Calculated properties

formula & case & method & remark & result \\
\hline
two-atom system of uncharged Be and Ga in free space & lowest electronic state found, unrestricted calculation & scalar-relativistic r2SCAN & - & net number of unpaired spins (0.8 Å apart) 3; net number of unpaired spins (0.9 Å apart) 3; net number of unpaired spins (1 Å apart) 3; net number of unpaired spins (1.1 Å apart) 3; net number of unpaired spins (1.2 Å apart) 3; net number of unpaired spins (1.3 Å apart) 3 \\
a-In-Ga-Zn-O (In:Ga:Zn = 2:1:3) containing an H_i defect & charge +1, H bonded to an O whose neighbours are Zn at 2.05 Å, In at 2.20 Å, In at 2.50 Å, next O at 2.22 Å from the H & r2SCAN & a learned potential made the glass; this method's wavenumbers just missed their lab check & harmonic O-H stretch wavenumber 3668 cm-1; O-H bond length 0.970 Å; Bader charge of H 0.57 e \\
free-standing (100) slab of antipolar orthorhombic (Pbca) ZrO₂ with 6 cation layers & Miller indices referred to a 10.1 × 5.3 × 5.1 Å cell, NH substituted for O, 1 per 27 Å² surface cell on each side & r2SCAN+rVV10 & not checked against measurements; sensitive to the arrangement of H; the k-mesh can miss a band edge & ionisation energy (mean of both faces) 5.72 eV; electron affinity (mean of both faces) 2.82 eV; calculated band gap (counting any surface states) 2.9 eV \\
Si(OEt)4 adsorbed on bare C54-TiSi2(001) & 0.64 intact molecules per nm² & optB88-vdW & not checked against measurements; the thin slab distorts; the surface is metastable, as it has a lower form & adsorption energy (negative if bound) -2.09 eV \\